{"compound": "monoclinic CuGaGe2P4", "space_group": "Pc", "method": "r2SCAN", "density [g/cm³]": 4.32, "energy above competing phases [meV/atom]": 13, "cohesive energy [eV/atom]": 3.74}
{"compound": "SrMg3Zn", "space_group": "P4/nmm", "method": "PBEsol", "volume [Å³ per atom]": 25}